DFT results

compound  case  method  remark  result
gaseous IrO3  name: iridium trioxide  r2SCAN-D4//ωB97X-D3(BJ)  not checked against measurements  vertical electron affinity 2.77 eV; electron affinity E(optimized neutral) − E(optimized anion) 3.06 eV
amorphous InGaZnO4 of low density (5.24 g/cm³)  In atom (neighbours O at 2.15, 2.23, 2.25, 2.30 and 2.47 Å; H at 1.75 Å; nearest metal Zn at 2.96 Å; 1.75 Å from the defect) at interstitial H (charge -1; as H on metal; nearest metals In at 1.7 Å, Ga at 2.7 Å, Zn at 3.0 Å, Zn at 3.3 Å and Ga at 3.5 Å)  r²SCAN  such values missed their lab check, which had only other elements; a learned potential made the glass; usually not the lowest form at this charge; the sign means little, as η is near 1  ¹¹⁵In NQCC (C_Q) -315 MHz; η_Q 0.95
amorphous indium gallium zinc oxide with an atomic ratio of In:Ga:Zn = 2:3:1  interstitial H (charge 0; as H on metal; nearest metals Zn at 1.8 Å, Ga at 2.2 Å, In at 2.5 Å, Ga at 3.2 Å and Ga at 3.4 Å)  r²SCAN  not checked against measurements; a learned potential made the glass; the structure isn't a minimum in HSE06; this form is never the stable one in HSE06  standard deviation of the full EPR spectrum due to In, Ga and H hyperfine splittings 19.1 mT; square root of the second central moment of the full EPR spectrum due to In, Ga and H hyperfine interactions without the nucleus contributing most 13.3 mT; spin participation ratio (as a fraction of a cell of about 170 atoms) 0.025
amorphous In-Ga mixed oxide with a molar In-to-Ga ratio of 1:5  In atom (neighbours O at 2.02, 2.02, 2.07 and 2.09 Å; nearest metal Ga at 3.37 Å; 5.76 Å from the defect) at interstitial H (charge 0; as a hydroxyl; nearest metals Ga at 2.1 Å, Ga at 2.4 Å, In at 2.7 Å, Ga at 2.7 Å and Ga at 3.3 Å)  HSE06 on r2SCAN geometries  not checked against measurements; a learned potential made the glass; this method's Ga and In couplings were 30 to 70% too small in two measured radicals; the isotropic part lacks core polarization; this form is never the stable one in HSE06  isotropic part of the ¹¹⁵In hyperfine tensor 34.2 MHz; smallest-magnitude principal value of the ¹¹⁵In hyperfine tensor 34.0 MHz; principal value of A(¹¹⁵In) with the second-largest magnitude 34.1 MHz; principal ¹¹⁵In hyperfine coupling constant of greatest magnitude 34.6 MHz
gas-phase reaction WO(OMe)4 → WO(OMe)3 + OMe  -  a collision-limit estimate on CCSD(T)//PBE0-D3(BJ)  not checked against measurements  log10 of the upper-bound first-order rate constant (s⁻¹) in the high-pressure limit at 200 °C -21.7; log10 of the upper-bound first-order rate constant (s⁻¹) in the high-pressure limit at 300 °C -14.5; log10 of the upper-bound first-order rate constant (s⁻¹) in the high-pressure limit at 400 °C -9.5
Al(C2H5)I2 adsorbed on the Al-terminated Al3Ta(110) surface  -  detailed balance with unit sticking on optB88-vdW//rev-vdW-DF2  the same calculation in rev-vdW-DF2 missed its lab check on binding energies  log10 of the desorption rate constant in s⁻¹ at 200 °C -4.9; log10 of the desorption rate constant in s⁻¹ at 300 °C -0.9; log10 of the desorption rate constant in s⁻¹ at 400 °C 1.9
amorphous SiO2 surface with a coverage of 4.1 OH/nm²  etch step (*O)3SiF + ClF3(g) → (*O)2SiF2 + *OClF2 (ClF3 breaking the Si-O back bond), fourfold-coordinated Si, initially 1.59 Å from F and 1.60/1.61/1.63 Å from its O neighbors, 1.63 Å bond dissociates, 1.45 nm² simulation cell  r2SCAN+rVV10  this method missed its lab check on barriers; a lower path may exist; one patch of a glass that a learned potential made; one site of one small amorphous model; the reference surface relaxed to a lower form; the surface is metastable, as it has a lower form  activation energy from the adsorbed state 0.84 eV; ΔE‡ measured from the separated reactants 0.07 eV; back-reaction barrier 1.41 eV; overall barrier height (largest energy of any state relative to any preceding state) 0.84 eV
amorphous indium gallium zinc oxide with an atomic ratio of In:Ga:Zn = 1:3:6  In atom (bonded to 6 O; to 5 O without the defect; 2.68 Å from the defect) at interstitial H (charge -1; as a hydroxyl; nearest metals Zn at 2.5 Å, Zn at 2.6 Å, In at 2.7 Å, Ga at 3.0 Å and Zn at 3.0 Å)  r²SCAN  not checked against measurements; a learned potential made the glass; it may ionize in a larger cell; metals trap two of the electrons, and in HSE06 such forms are almost never as stable as charge +1; includes a lasting rearrangement of the glass; without the cell's charged background, about 0.2 eV higher per unit of positive charge; with the core hole its sign may differ  initial-state contribution to the In 1s binding energy shift from the average over In atoms in the defect-free film 0.41 eV; initial-state In 1s core-level binding energy shift relative to the same atom in the defect-free structure 0.21 eV